First-principles data

RuLaSi₃ in I4mm, #107
functional: r²SCAN
density: 5.95 g/cm³
energy above competing phases: 3 meV/atom
cohesive energy: 5.57 eV/atom
states at Fermi level: 0.36 per eV per atom

SnCsBr₂Cl in Pmc2₁, #26
functional: r2SCAN+rVV10
density: 4.07 g/cm³
energy above competing phases: 6 meV/atom
cohesive energy: 3.18 eV/atom